compound; space group; case; method; remark; surface energy σ [J m⁻²]
Sr₂La₂O₅ (131) surface; No. 63; -; r2SCAN meta-GGA; -; 0.79
Zr₆ZnO (121) surface; No. 2; -; r2SCAN meta-GGA; -; 1.63
TlIn2GaTe4; I222; (010) surface; r2SCAN+rVV10; -; 0.31
zinc orthovanadate (131) surface; No. 64; -; r2SCAN+rVV10; -; 0.91
HfFe6Ge6-type GdMn₆Ge₆ (202̄1) surface; -; -; r2SCAN meta-GGA; -; 1.36
Sc₂GeSe (100) surface; No. 141; -; r2SCAN meta-GGA; -; 0.73
Fe₃Ir₄ (107) surface; No. 139; -; r2SCAN meta-GGA; -; 2.35
Tl2B12H12; Fm-3; (201) surface; r2SCAN+rVV10; -; 0.21
cubic aluminum phosphide (110) surface; -; -; r2SCAN+rVV10; -; 1.17
Cd₂SiO₅ (110) surface; No. 44; -; r2SCAN meta-GGA; -; 0.91
CePdIn₄ (112) surface; No. 63; -; r2SCAN meta-GGA; -; 0.81
AlTa₂O₆ (010) surface; No. 14; -; r2SCAN meta-GGA; -; 1.24
TiAsTe; Immm; (011) surface; r2SCAN meta-GGA; -; 0.35
Ta₂Pt₃Se₈ (010) surface; No. 55; -; r2SCAN meta-GGA; -; 0.22
Cs₂Li₂GeO₄ (101) surface; No. 2; -; r2SCAN meta-GGA; -; 0.31
DyTiFe₅Co₆ (103) surface; No. 44; -; r2SCAN meta-GGA; -; 2.27
Y12Ni6Pb; Im-3; (110) surface; r2SCAN meta-GGA; -; 1.14
chalcopyrite silver aluminum sulfide (101) surface; -; -; r2SCAN+rVV10; -; 0.68
Ti₅Si₃N (101̄1) surface; No. 193; -; r2SCAN meta-GGA; -; 2.24
Na₂HfSi₂O₇ (110) surface; No. 2; -; r2SCAN meta-GGA; -; 1.09
Ti₂V₂Ni (001) surface; No. 139; spin polarization neglected; r2SCAN meta-GGA; -; 2.20
Fe2Co3Si; Cmmm; (010) surface; r2SCAN meta-GGA; -; 2.24
Ca2NdTaO6; Pc; (11-3) surface; r2SCAN meta-GGA; -; 1.27
Li₅AsS₄Br₂ (010) surface; No. 38; -; r2SCAN+rVV10; -; 0.30
Mn₃Pt₇ (001) surface; No. 12; -; r2SCAN meta-GGA; -; 2.08
MgTi₃Co₄ (112̄0) surface; No. 166; -; r2SCAN meta-GGA; -; 2.25
MgB (0001) surface; No. 166; -; r2SCAN meta-GGA; -; 0.94
Na₆GaGe₂ (011̄2) surface; No. 166; -; r2SCAN+rVV10; -; 0.40
HfZr4N; C2/c; (301) surface; r2SCAN meta-GGA; -; 1.97
KSr₂BiO₅ (011) surface; No. 71; alternative termination; r2SCAN meta-GGA; may be polar; 0.95
K₂BaBi₃O₉ (022̄1) surface; No. 164; -; r2SCAN meta-GGA; -; 0.89
Sc₃Sb₂S (101̄2) surface; No. 164; -; r2SCAN+rVV10; -; 0.69